Simulation summary

## orthorhombic ditantalum pentoxide (Ta$_2$O$_5$) in Cmmm, #65, ε_[010] = +2.4%, uniaxial
DFT (PBEsol) results
maximum first-shell O–neighbour separation r$_{max}$: 2.247 angstrom
⟨ε$_⊥$⟩: -0.682 %